Simulation summary

r²SCAN predicts that the (0001) surface of Nb13Pd3 in R-3m has a specific surface energy of 2.5 J/m2.
r²SCAN predicts that a (100)-oriented Zr3InC4 surface in Pm-3m has a specific surface energy of 1.4 J/m2.
r2SCAN+rVV10 predicts that a (33-1)-oriented Cd3Te2S surface in Cc has a specific surface energy of 0.4 J/m2.
r2SCAN+rVV10 gives a (001)-oriented YBi2O4Br surface in P4/mmm a specific surface energy of 0.5 J/m2.
r²SCAN gives a (001)-oriented Zr4BN surface in Imma a specific surface energy of 1.8 J/m2.
r2SCAN+rVV10 gives a (10-14)-oriented RbCd4As3 surface in R-3m a specific surface energy of 0.4 J/m2.
r2SCAN+rVV10 predicts that the (10-1) surface of Cs2N2Cl in C2/m has a specific surface energy of 0.2 J/m2.
r²SCAN predicts that the (100) surface of Cu2HgSiSe2S2 in C2 (remark: may be polar) has a specific surface energy of 0.7 J/m2.
r²SCAN gives a (11-26)-oriented ScFeCo2 surface in R-3m a specific surface energy of 2.2 J/m2.
r2SCAN+rVV10 predicts that the (21-30) surface of wurtzite BeO in P63mc has a specific surface energy of 1.9 J/m2.
r²SCAN predicts that a (0001)-oriented ScCrO3 surface in R3c (remark: may be polar) has a specific surface energy of 1.8 J/m2.
r²SCAN gives the (025) surface of Ti4InC2 in Cmcm a specific surface energy of 1.9 J/m2.
r2SCAN+rVV10 gives a (032)-oriented Na13Cd2 surface in P-1 a specific surface energy of 0.3 J/m2.
r²SCAN gives a (10-1)-oriented Ti3Nb2Mo surface in P21/m a specific surface energy of 2.2 J/m2.
r²SCAN predicts that a (102)-oriented CuBe2GaTe4 surface in I-42m has a specific surface energy of 0.4 J/m2.
r²SCAN predicts that the (010) surface of Sc2Si2O7 in P21/c has a specific surface energy of 1.1 J/m2.
r2SCAN+rVV10 predicts that a (010)-oriented Y2AuTe surface in Cmcm has a specific surface energy of 0.4 J/m2.
r²SCAN gives the (010) surface of Ho2MgTiO6 in P21/c a specific surface energy of 1.5 J/m2.
r²SCAN predicts that a (31-1)-oriented Sc2ZnSi2 surface in C2/m has a specific surface energy of 1.3 J/m2.
r2SCAN+rVV10 predicts that the (105) surface of La5Sb4Te in Immm has a specific surface energy of 0.7 J/m2.
r2SCAN+rVV10 predicts that a (001)-oriented AgAl3As2Te2 surface in P-4m2 has a specific surface energy of 0.5 J/m2.
r²SCAN predicts that a (511)-oriented AlTa4Te8 surface in F-43m has a specific surface energy of 0.4 J/m2.
r²SCAN predicts that a (100)-oriented Pd5Al3 surface in Pbam has a specific surface energy of 1.7 J/m2.
r²SCAN predicts that the (101) surface of MgNiP in Pnma (no spin) has a specific surface energy of 1.1 J/m2.
r2SCAN+rVV10 gives a (114)-oriented RbTl2Sn2 surface in I4/mmm a specific surface energy of 0.5 J/m2.
r²SCAN predicts that a (210)-oriented V6AlGe surface in P4/mmm has a specific surface energy of 2.4 J/m2.
r²SCAN gives a (11-23)-oriented Mn3FeS6 surface in R-3 (remark: perhaps lowered by a distortion) a specific surface energy of 0.4 J/m2.
r²SCAN gives the (010) surface of BaRhSn4 in Cmcm a specific surface energy of 0.4 J/m2.
r²SCAN predicts that a (110)-oriented MgNi5B2 surface in Immm (spin-paired calculation) has a specific surface energy of 2.2 J/m2.
r²SCAN predicts that the (001) surface of Ag2Ga2Te3Se in C2 has a specific surface energy of 0.3 J/m2.
r²SCAN gives a (1-10)-oriented BiTiNbO6 surface in P1 a specific surface energy of 0.8 J/m2.
r²SCAN gives a (101)-oriented scheelite ScVO4 surface a specific surface energy of 0.9 J/m2.